{"formula": "Bi5SbSeTe8", "case": "neutral Se-on-Te antisite (site 3 of 8) in a sheet, 30-atom cell", "xc": "DFT (PBEsol)", "electron affinity [eV]": 4.58}
{"formula": "ScYN2(1 1 0) slab", "sg": "No. 123", "case": "4.7 Å film", "xc": "DFT-LDA", "electron affinity [eV]": 2.93}
{"formula": "ordered LiAgCl1.5Br0.5(11-20) slab", "sg": "No. 160", "case": "9.5 Å film", "xc": "DFT (PBEsol)", "electron affinity [eV]": 3.94}
{"formula": "In2TeSe", "sg": "R3m", "case": "sheet, 1 layer", "xc": "PBE+D3(BJ)", "remark": "doubtful", "electron affinity [eV]": 4.11}